Calculated properties

Calculations on an O vacancy near the interface of GeO2 on Ge(001) (0.4 Å into the amorphous GeO2 from interface 1, at a site bonded to 2 Ge) with HSE06 (remark: one site in one model; this method missed its lab check) yield an isotropic Ge-73 hyperfine coupling constant of the atom with the largest spin density, charge state +1 of -198.3 MHz.